Compound; Symmetry; System; Method; Remark; Result
TiPtSi; P63mc; Au substituting for Pt, 1 in 12; HSE; -; electronic density of states near the Fermi level (within about 0.4 eV) 0.265 states/eV per atom
tetragonal Cs2AgAuCl2Br4(100); I4/mmm, No. 139; 15.1 Å film; HSE; -; electron affinity χ 4.95 eV
NaAgO; Cmme; Co substituting for Ag, 1 in 8; GGA-PBEsol; -; "M_tot per cell 2 Bohr magnetons; highest spin magnetic moment among all atomic sites 1.686 Bohr magnetons"
MgY3Ir2; P4/mmm; -; GGA-PBEsol; -; V/N 21.9 A^3/atom
Y3Sc2InN6; C2/m; La substituting for Y (site 1 of 2), 1 in 9; DD-r2SCANH; doubtful: the cells may differ in a second way, such as a distortion that only some of them made, so their differences needn't come from the stated change; "calculated largest gap near EF 1.805 eV; calculated highest occupied to lowest unoccupied eigenvalue gap 1.805 eV"
trirutile iron tellurate; -; nitrogen incorporated on the oxygen sublattice (N_O) (site 2 of 2), 4.17% N; GGA-PBEsol; -; "electronic density of states near the Fermi level (within about 0.4 eV) 0.510 states/eV per atom; spin polarisation near the Fermi level -42.18 %; M_tot per cell 9.554 Bohr magnetons; highest spin magnetic moment among all atomic sites 1.246 Bohr magnetons"
trigonal Rh2Pt(0001); P-3m1, No. 164; 6.6 Å film; r²SCAN; -; surface energy σ 2.51 J m⁻²
rhombohedral Cs3Na3As2; R-3m, No. 166; -; GGA-PBEsol; doubtful: the gap is so narrow that the bands may be inverted; electron effective mass m* 0.12 m_0
hexagonal Fe6BGe2; P-62m, No. 189; -; WC; -; V/N 11.1 A^3/atom
triclinic Sr3Zn3Al; P-1, No. 2; -; TM; -; electronic density of states near the Fermi level (within about 0.4 eV) 0.710 states/eV per atom
monoclinic Y6AsSe5(010); C2/m, No. 12; 18.1 Å film; r²SCAN; -; work function 2.62 eV
orthorhombic GeSi6C; Pmm2, No. 25; arsenic incorporated on the silicon sublattice (As_Si) (site 1 of 6), 1 in 48; GGA-PBEsol; -; electronic density of states near the Fermi level (within about 0.4 eV) 0.122 states/eV per atom
Ni2CuAl; I-4m2; Co substituting for Ni (site 1 of 2), 1 in 16; GGA-PBEsol; -; substitutional energy 0.50 eV
hexagonal MgCuP(11-20); P63mc, No. 186; 7.9 Å film; GGA-PBEsol; -; E_vac − E_VBM 4.25 eV
monoclinic In7N3P3As; Cm, No. 8; -; LDA; -; electronic density of states near the Fermi level (within about 0.4 eV) 0.054 states/eV per atom
orthorhombic NbCoGe(010); Pnma, No. 62; 5.6 Å film; PET-OMat-S (machine-learned potential); -; surface energy σ 2.33 J m⁻²
CoNi2; I41/amd; (001) surface, 20.7 Å film; r²SCAN; -; magnetization M 1.15 μB/atom
NiSnBi; -; slab model of the (11-20) surface, about 8 Å thick (on the ordered crystal's own axes), with In for the outermost Sn; optPBE-vdW; -; electronic density of states near the Fermi level (within about 0.2 eV) 0.686 states/eV per atom
orthorhombic Au8Ag3Ga2; Cmmm, No. 65; neutral silver vacancy (V_Ag) (10-fold site), 26-atom cell; GGA-PBEsol; -; electronic density of states near the Fermi level (within about 0.4 eV) 0.293 states/eV per atom
α-FeMoO4; C2/m; -; SevenNet-0 (machine-learned potential); -; "GH 25.55 GPa; VRH Young's modulus 70.73 GPa; Poisson's ratio from the Hill-averaged bulk and shear moduli 0.384"
PtN2; Pa-3; -; r²SCAN; -; electron effective mass m* 0.60 m_0
Cd5Hg3S4Se4; R3m; neutral Hg interstitial, 48-atom cell; GGA-PBEsol; -; maximum host-atom displacement Δr_max 0.608 Å
HfIrAl5; P4/mmm; neutral Hf-on-Ir antisite, 56-atom cell; r2SCAN-L; -; electronic density of states near the Fermi level (within about 0.4 eV) 0.368 states/eV per atom
rhombohedral NaF3; R-3m, No. 166; oxygen incorporated on the fluorine sublattice (O_F) (4-fold site), 1 in 24; GGA-PBEsol; -; substitutional energy 2.10 eV